Calculated properties

compound & system & theory & remark & molecular adsorption energy (negative if bound) [eV] \\
\hline
bare Ru(0001) & (1,3-cyclohexadiene)(methylcyclopentadienyl)iridium adsorbed, 1.01 nm² cell & rev-vdW-DF2//r2SCAN+rVV10 & this method missed its lab check on desorption; crowded by its periodic images; the adsorbed molecule has a nearly broken bond & -3.16 \\